Computed values

| compound | space group | functional | remark | result |
|---|---|---|---|---|
| CuAgZr4 | P4/mmm, No. 123 | LAK | doubtful: it includes the strain energy of another functional's geometry | formation energy from the elements -0.05 eV/atom |
| Al4CuTi | Cmmm, No. 65 | r²SCAN+SOC | - | near-Fermi-level density of states (DOS, window half-width ≈ 0.2 eV) 0.454 states/eV per atom |